CoAl (P-6m2) | PBEsol | lattice constant a: 2.704 angstrom | unit cell dimension c: 3.755 angstrom | crystallographic density D_x: 5.999 g/cm³ | mean nearest-neighbour distance: 2.442 angstrom | closest atom–atom distance: 2.442 angstrom; vs experiment: CoAl (B2, Pm-3m): density = 6.14 g/cm³ (from lattice parameters)
Au3Ag (C2/m), (010) surface, 7.2 Å film | PW91 (remark: doubtful: it includes the strain energy of another functional's geometry) | γ_surf: 1.18 J m-2
rhombohedral AlIn2ScO6 (R3), neutral In_Al center, 40-atom cell | optB88-vdW | theoretical maximum bandgap in the neighbourhood of the Fermi energy: 2.641 eV | theoretical occupied-unoccupied gap: 2.641 eV
PbBr2 (Pnma) | r2SCAN+rVV10 | hole effective mass (harmonic mean over directions): 1.084 m_e
trigonal Co2Pd (P-3m1) | MACE-MPA-0 (machine-learned potential) | formation energy from the elements: 0.08 eV per atom
rhombohedral Ga3Ca2SrGe3H3 (R3) | PBEsol | polycrystalline P-wave velocity: 4.860 km/s | transverse sound velocity v_t of the polycrystalline aggregate: 3.004 km/s | Debye temperature Θ_D from the average sound velocity: 379.9 K
hexagonal WMoS4 (P-6m2), Re_Mo center, under -1% of biaxial strain in the (0001) plane, 1 in 4 | LDA (remark: doubtful) | M_tot per cell: 0.004 Bohr magnetons | maximum local spin moment: 0.002 Bohr magnetons
Ge3C (P3m1), Sb substituting for Ge (next to 4 Ge), 1 in 27 | SCAN | N(E) within ~0.4 eV of E_F: 0.213 states/eV per atom
CdZnSeTe (P3m1), (11-20) surface, 8.5 Å film | LAK (remark: doubtful: it includes the strain energy of another functional's geometry) | γ_surf: 0.12 J m-2
rhombohedral HfSi2N4 (R3m) | PBE (remark: doubtful: it includes the strain energy of another functional's geometry) | formation energy from the elements: -1.08 eV per atom
PtFe3, (111) film, about 8 Å thick, with Ni for the outermost Pt | PBEsol | mean nearest-neighbour distance: 2.511 angstrom | vertical height h between the lowest and highest atoms: 6.206 angstrom | distance from a substituted site to the nearest host atom in the film: 2.481 angstrom
monoclinic Hf4S3Se5 (Cm), two-dimensional (2D) nanosheet, 2 layers | optB88-vdW | theoretical min. direct gap: 0.603 eV
Ta2NbCN2 (Amm2) | PBE | volume: 11.8 Å^3/atom
rock-salt SrS(001) surface (Fm-3m), 17.7 Å film | LDA | electron affinity χ: 2.57 eV
monoclinic SnNbS4 (C2/m), two-dimensional (2D) nanosheet, 2 layers | PBE | work function: 5.82 eV
tetragonal AuNiMn2 (P4/mmm) | PBE | lattice constant a: 2.922 angstrom | unit cell dimension c: 6.788 angstrom | crystallographic density D_x: 10.47 g/cm³ | mean nearest-neighbour distance: 2.613 angstrom | closest atom–atom distance: 2.548 angstrom
monoclinic SnSiGe(010) surface (Cm), 4.2 Å film, hydrogen-capped | PBE0 | electron affinity χ: 2.47 eV
trigonal VNbN2 (P3m1) | PBEsol (remark: without LO-TO splitting) | top zone-centre optical mode: 657 cm^-1
tetragonal Al5P3As2 (I-4m2) | PBEsol | theoretical maximum bandgap in the neighbourhood of the Fermi energy: 1.315 eV | theoretical occupied-unoccupied gap: 1.315 eV
rhombohedral Bi2Se3 (R-3m), two-dimensional (2D) nanosheet, 3 layers | optB88-vdW | electron affinity χ: 5.34 eV
TaW2Mo (C2/c), (001) surface, 9.0 Å film | PBEsol | γ_surf: 3.22 J m-2
ZrNCl, Br substituting for Cl in a sheet, 1 in 8 | HSE06@PBE (remark: doubtful) | E_vac − E_VBM: 7.06 eV
rhombohedral ZnPbS2 (R3m) | LAK | theoretical maximum bandgap in the neighbourhood of the Fermi energy: 1.423 eV | theoretical occupied-unoccupied gap: 1.423 eV
CuC2N2S2, two-dimensional (2D) nanosheet | r²SCAN | N(E) within ~0.4 eV of E_F: 0.232 states/eV per atom